DFT results

Er$_2$Te$_4$O$_{11}$ [C2/c, No. 15] by r²SCAN (remark: without LO-TO splitting) -> maximum zone-center phonon frequency (no LO-TO splitting) 793 cm-1
KNb4Sb5O18 [Cm] by r2SCAN+rVV10 -> modulus of rigidity (G) 51 GPa, E-modulus 124 GPa
Ga$_2$Si$_2$O$_7$ [P2$_1$/c, No. 14] by DD-r2SCANH with spin-orbit coupling -> difference between the lowest direct and fundamental band gaps (E$_{dir}$ − E$_g$) in DD-r2SCANH 0.03 eV
(001)-oriented LiZn$_2$Ga surface [Pmmn, No. 59] by r²SCAN (remark: on (001), C next to Li, H to Zn) -> r2SCAN dissociative adsorption energy of CH$_4$ (adjacent fragments) 1.49 eV
(210)-oriented HfNbGe surface [Pnma, No. 62] by r²SCAN -> E$_{vac}$ − E$_F$ 4.26 eV
(100)-oriented Sc$_5$Ge$_2$ surface [C2/c, No. 15] by r2SCAN+rVV10 -> γ$_{surf}$ 1.53 J m-2
stannite Cu2HgSnSe4 [I-42m], (001) surface by PET-MAD, on structures that it relaxed and DFT didn't (remark: on (001), next to Cu and Se) -> E$_a$(H$_2$(g) dissociative adsorption, MLIP//MLIP) 1.54 eV, transition-state energy for H$_2$ dissociation (MLIP energies and geometries) 1.54 eV, MLIP energy of adjacent coadsorbed H$_2$ fragments (MLIP-relaxed structures) 1.44 eV
Nd3CuGe2 [Pnma] by r²SCAN -> ΔE$_f$ -0.77 eV per atom
(110)-oriented Fe$_5$Al$_4$ surface [I4/mmm, No. 139] by RPBE -> RPBE-calculated hydrogen adsorption energy ΔE_H* 0.00 eV, RPBE-calculated sulfur adsorption energy ΔE_S* -1.62 eV, ΔE_H* − ΔE_S* (RPBE) 1.61 eV
ZnMnSiO4 [R-3], neutral O vacancy by r2SCAN+U -> change in total cell magnetization due to one vacancy 0.00 μ_B
calcium selenite [P2$_1$/c, No. 14] by r2SCAN's bands and phonons, by Fröhlich's formula -> larger of the electron and hole Fröhlich coupling constants, using r2SCAN phonons 6.3
SrCa$_3$O$_4$ [R$\bar{3}$m, No. 166] by r²SCAN -> cell volume per atom 14.6 A^3/atom
CdZn3Se4 [I-42m] by r2SCAN+rVV10 -> bulk modulus 64 GPa
ZnSiN2 [Pmc21], (010) surface by r²SCAN -> ionisation energy 5.21 eV
Hg3CdSe4 [I-42m] by r2SCAN+rVV10 -> magnetization M 0.00 μB per atom
Zr7Mo(P2O7)8 [P-1] by PBE0 (remark: the magnetic order is undecided) -> magnetization M 0.03 μB per atom
SrCu23O24 [P-1] by r2SCAN+U -> ρ$_{calc}$ 6.16 g/cc, formation energy ΔE$_{cp}$ relative to the most competing phases 29 meV atom⁻¹
(2$\bar{1}$5)-oriented Cd$_8$Al$_8$BiSb$_7$Te$_8$ surface [P1, No. 1] by r²SCAN -> γ$_{surf}$ 0.41 J m-2
Al11O15N [P1], (001) surface by r²SCAN -> γ$_{surf}$ 1.58 J m-2
Na$_2$ZnPtO$_4$ [P2/m, No. 10] by a calculation of effective masses (r2SCAN on HSE06's structure, without spin-orbit coupling) -> abs(E$_c$↑ − E$_c$↓) 0.00 eV, CB to CB+1 separation ΔE at the CBM k-point 1.38 eV, minimum splitting between the top two valence bands near the VBM 0.92 eV, effective hole mass m$_h$* along the direction of smallest mass 0.75 m_0, splitting between the spin-up and spin-down valence band maxima 0.00 eV, vertical energy spacing from the valence band edge to the next band below 1.13 eV
(210)-oriented MoNiB$_2$ surface [Pnma, No. 62], spin polarisation off by r²SCAN -> E$_{vac}$ − E$_F$ 5.06 eV
Ca$_8$Y$_7$Bi$_8$ZrSe$_{32}$ [C2/m, No. 12] by r²SCAN -> cell volume per atom 28.6 A^3/atom
V5Si3 [I4/mcm] by PBEsol -> average energy of a set of vacancies 2.45 eV
CuCd2AlTe4 [Pmn21] by the study of doping limits (r2SCAN, against HSE06's band edges) -> E$_C$ − E$_F$ at the n-type doping limit 0.84 eV, lowest Fermi level attainable by p-type doping, referenced to the VBM 0.27 eV, lower of the n-type and p-type doping limits 0.27 eV